First-principles data

Calculations on monoclinic CdHgZn2S4 (#8) with DFT (r2SCAN) yield an a-axis lattice constant of 14.68 Å, a unit-cell parameter b of 3.963 Å, a length of lattice vector c of 6.947 Å, a mass density of 5.284 g cm⁻³, an average nearest-neighbor distance of 2.391 Å and a lattice parameter β (conventional cell) of 117.2 degrees.

Calculations on cubic AuIn2 (#225) with DFT (r2SCAN) yield an a-axis lattice constant of 6.575 Å, a mass density of 9.967 g cm⁻³, an average nearest-neighbor distance of 2.847 Å, a shortest In–neighbor distance in the first coordination shell of 2.847 Å and a d_max from In to its first coordination shell of 2.847 Å. Measurements on it find a = 6.5 Å (C1 (fluorite or antifluorite type)) and a density of 10.3 g/cm³.